Calculated properties

According to MS2, PtSi₄C₄Sn (P3m1, #156) (+1% biaxial strain in the (11-20) plane) has a density of electronic states g(E) within roughly 0.2 eV on either side of the Fermi level of 0.153 states/eV per atom.